Computed values

h-BN [P6_3/mmc], v(B)-O(N) complex, at the measured lattice, charge 0, spin 1, about C2v symmetry, nucleus: B with 3 N at 1.40 to 1.45 Å, 1.4 Å from the atom with the most spin, mean of 2 alike by PBEsol on HSE06 geometries => isotropic ¹¹B hyperfine coupling constant -4.97 MHz, b(¹¹B) (A∥ = a + 2b) 3.35 MHz, e²qQ/h for ¹¹B 3.19 MHz, N↑ − N↓ in the atom's Voronoi cell 0.011 electrons